rev-vdW-DF2 predicts that CH$_3$CCH$_3$* on Al-terminated Al$_3$Ti(110) (remark: this method missed its lab check) has a reaction energy of formation from gaseous CH$_4$ and gaseous H$_2$ of 2.35 eV.
r2SCAN predicts that a Ga atom (bonded to 4 O; 2.60 Å from the defect) at interstitial H (charge -1; as H on metal; nearest metals Zn at 1.7 Å, In at 2.1 Å, Zn at 2.3 Å, Ga at 2.6 Å and In at 3.2 Å) in In-Ga-Zn oxide (amorphous, 1:1:2 metal atomic ratio) (remark: such values missed their lab check; a learned potential made the glass; usually not the lowest form at this charge) has a gallium-71 quadrupolar coupling C_Q of -12.6 MHz and an asymmetry η$_Q$ of the quadrupole coupling tensor of 0.44.
ωB97M-V//ωB97X-D3(BJ) gives the gas-phase dissociative ionization e⁻ + norbornadiene → C7H7⁺ (SMILES C1=CC2C=C[C]1C2) + H + 2 e⁻ (parent molecule: bicyclo[2.2.1]hepta-2,5-diene) a thermochemical onset at 0 K of 11.83 eV.
r2SCAN predicts that a defect pair of a Ga-on-Zr substitution and the O vacancy in monoclinic zirconia (charge state -1, at the O site coordinated by 3 Zr at 2.05–2.16 Å) has a Bader atomic charge at a single O site (distance to defect centre: 2.9 Å) of -1.31 e, a Bader charge on a single O atom at 3.0 Å from the defect centre, the lower of 2 distinct values there of -1.39 e, a partial charge q from Bader analysis of one O atom 3.0 Å away from the defect center, the higher in signed value of 2 types there of -1.31 e, an average Bader charge of 2 O atoms 3.1 Å from the defect center of -1.35 e, a Bader atomic charge at a single O site (distance to defect centre: 3.6 Å) of -1.36 e and a Bader atomic charge at a single O site (distance to defect centre: 3.7 Å) of -1.31 e.